We ran r2SCAN molecular dynamics on the recoil ejection of ZnBr from the surface of initially bare amorphous InGaZnO4, then modified (O replaced by 2 Br: 0.9 per nm²) (kick along the outward normal to the group ZnBr as a whole with ligands that it shared with its neighbours, which has 2 Zn-O, 1 Zn-Br and 1 Br-Zn bonds to the surface and whose Zn lies 1.53 Å below the highest atom, 1.16 nm² cell at 0 K, one trajectory after a recoil of 12.58 eV) (remark: a learned potential made the glass) and found that its maximum restoring force on ZnBr is 2.80 eV/Å, its outward normal displacement Δz of ZnBr at the force maximum is 2.58 Å, its polar ejection angle θ of ZnBr at the moment of escape is 40 degrees, its E$_{∥}$ of ZnBr as it clears the surface is 1.35 eV, its rovibrational kinetic energy of ZnBr as it clears the surface is 0.76 eV and its slab KE as the ZnBr fragment clears the surface is 1.07 eV.